DFT results

r2SCAN meta-GGA gives Mg4SnSe5 [R-3m] a lattice constant a of 3.935 Å, a lattice constant c of 48.90 Å, a density of 4.639 g/cm³, a mean distance to the nearest neighbour of 2.772 Å, a shortest distance from Sn to its first shell of neighbours of 2.985 Å and a longest distance from Sn to its first shell of neighbours of 2.985 Å. r2SCAN meta-GGA predicts that KHg4Bi3 [P4/mmm] has a lattice constant a of 5.739 Å, a lattice constant c of 7.920 Å, a density of 9.347 g/cm³, a mean distance to the nearest neighbour of 3.139 Å, a shortest distance from Hg to its first shell of neighbours of 3.016 Å and a longest distance from Hg to its first shell of neighbours of 3.248 Å. HSE06 hybrid DFT gives K4Li2AlGaP4 [I222] (at 6 GPa) a lattice constant a of 5.878 Å, a lattice constant b of 5.864 Å, a lattice constant c of 14.02 Å, a density of 2.687 g/cm³, a mean distance to the nearest neighbour of 2.662 Å and a shortest distance from Ga to its first shell of neighbours of 2.389 Å. r2SCAN meta-GGA predicts that YPdGeSi [Cmcm] has a lattice constant a of 4.096 Å, a lattice constant b of 17.32 Å, a lattice constant c of 4.207 Å, a density of 6.589 g/cm³, a mean distance to the nearest neighbour of 2.610 Å and a shortest distance from Si to its first shell of neighbours of 2.414 Å. HSE06+D3 predicts that Ga2TeS [R3m] (-2% uniaxial strain along [1-100]) has a lattice constant a of 3.801 Å, a lattice constant c of 24.73 Å, a density of 4.756 g/cm³, a mean distance to the nearest neighbour of 2.450 Å, a shortest distance from Ga to its first shell of neighbours of 2.388 Å and a longest distance from Ga to its first shell of neighbours of 2.598 Å. r2SCAN meta-GGA predicts that MgCdHg2S4 [P4mm] has a lattice constant a of 3.805 Å, a lattice constant c of 11.21 Å, a density of 6.816 g/cm³ and a mean distance to the nearest neighbour of 2.674 Å. r2SCAN meta-GGA gives WGeO4 [Pnna] (+2% biaxial strain in the (001) plane) a lattice constant a of 5.657 Å, a lattice constant b of 11.65 Å, a lattice constant c of 4.920 Å, a density of 6.566 g/cm³, a mean distance to the nearest neighbour of 1.868 Å and a shortest distance from W to its first shell of neighbours of 1.805 Å. HSE06 hybrid DFT gives K2ZrTiO6 [Cm] (+1.6% uniaxial strain along [100]) a lattice constant a of 10.81 Å, a lattice constant b of 4.057 Å, a lattice constant c of 7.070 Å, a density of 3.860 g/cm³, a mean distance to the nearest neighbour of 1.963 Å and a shortest distance from O to its first shell of neighbours of 1.438 Å.